Computed values

crystal  symmetry  system  theory  remark  result
LaNi2GeSb  P4/nmm  (110) surface, 8.6 Å thick layer  HSE06 hybrid DFT  -  DOS near EF (about ±0.2 eV) 0.472 states/eV per atom
chalcopyrite Ga0.5Al0.5As  I-42d  (110) surface, 18.0 Å thick layer  mBEEF  -  electron affinity χ 4.21 eV
clausthalite (PbSe)  -  Ru-for-Pb substitution, 1 of 16 replaced  HSE06 hybrid DFT  doubtful: it includes the strain energy of another functional's geometry  substitution energy 2.42 eV
ordered In0.875Ga0.125P0.375As0.625  P1  neutral P on the As site (site 4 of 5), 32-site supercell, all Δμ = 0 relative to the elemental phases  r2SCAN meta-GGA  -  defect formation energy 0.03 eV
alpha-Rb2Te  -  (010) surface, 8.2 Å thick layer  HSE06 hybrid DFT  -  mean nearest-neighbour distance 3.498 angstrom; vertical distance between the film's topmost and bottommost nuclei 6.836 angstrom; min. internuclear distance 3.444 angstrom
Ti2Mn4Al3  P-3m1  neutral Ti on the Al site (next to 8 Mn and 6 Ti), 36-site supercell, all Δμ = 0 relative to the elemental phases  PET-OMat-S (machine-learned potential)  -  defect formation energy 0.33 eV
TiNiCu2  P4/nmm  -  GGA-PBEsol  -  softest optical mode frequency at q = 0 (negative if unstable) 95.77 cm^-1
rhombohedral perovskite LaGaO3  -  W-for-La substitution, 1 of 6 replaced  r2SCAN meta-GGA  -  net spin magnetic moment per cell 3 Bohr magnetons
Pd2Cu  I4/mmm  Ag-for-Cu substitution, 1 of 9 replaced  GGA-PBEsol  doubtful  DOS near EF (about ±0.4 eV) 1.146 states/eV per atom
Zr3Ti3Sn2Si  P-62m  -  HSE06 hybrid DFT  -  elastic constant C33 151.0 GPa; elastic constant C44 99.58 GPa; Poisson's ratio νH in the Hill approximation 0.253
Pb3Sn2SeTe4  I4/mmm  (110) surface, 9.5 Å thick layer  r²SCAN+rVV10  doubtful: it includes the strain energy of another functional's geometry  E_surf 0.37 J/m2
Pd7AgSe2  I4/mmm  neutral Pd vacancy (12-fold site), 30-atom cell, from the pure elements  r²SCAN+D3(BJ)-ATM  doubtful: it includes the strain energy of another functional's geometry  defect formation energy 1.47 eV
hcp Au  -  substitutional Zn impurity, 1 of 36 replaced  optB86b-vdW  doubtful: it includes the strain energy of another functional's geometry  substitution energy -0.63 eV
Mg2FeRh4Ge  P4/mmm  neutral vacancy on the Fe sublattice, supercell of 32 atoms  r²SCAN+rVV10  -  DOS near EF (about ±0.4 eV) 0.350 states/eV per atom; DOS spin polarization near EF 0.78 %; net spin magnetic moment per cell 13.81 Bohr magnetons; maximum atom-resolved spin moment 3.551 Bohr magnetons
MgScNi  P-62m  (10-10) surface, 6.1 Å film  optPBE-vdW  -  E_surf 1.30 J/m2
Ta4Pt  I4/m  -  r²SCAN+D3(BJ)+SOC  -  DOS near EF (about ±0.2 eV) 0.681 states/eV per atom
HfPTe  Immm  (100) surface, 10.8 Å thick layer  r2SCAN meta-GGA  -  E_surf 1.17 J/m2
TaMoReSe6  -  freestanding sheet  r²SCAN-L  -  theoretical max. energy gap near EF 0.985 eV; theoretical E_LUMO − E_HOMO 0.985 eV
ordered Sn1.5GeSi0.5N4  R3m  neutral vacancy on the N sublattice (site 4 of 4), 56-site supercell, all Δμ = 0 relative to the elemental phases  HSE06 hybrid DFT  doubtful: it includes the strain energy of another functional's geometry  defect formation energy 1.96 eV
Cu11Ga3  Pm  Si-for-Ga substitution (site 1 of 2), 1 of 6 replaced  DFT-LDA  doubtful: it includes the strain energy of another functional's geometry  substitution energy 0.15 eV
In5AlP6  Pmm2  neutral vacancy on the P sublattice (site 3 of 4), 24-site supercell, all Δμ = 0 relative to the elemental phases  r2SCAN meta-GGA  -  defect formation energy 2.84 eV
Mg4HfAg5  P4/mmm  (101) surface, 9.4 Å film  WC  doubtful: it includes the strain energy of another functional's geometry  E_surf 1.45 J/m2
WNi3  P6_3/mmc  -  GGA-PBEsol  -  mean atomic volume 11.5 Å3/atom
ordered W0.625Mo0.375  R32  -  HSE06 hybrid DFT  doubtful  DOS near EF (about ±0.2 eV) 0.289 states/eV per atom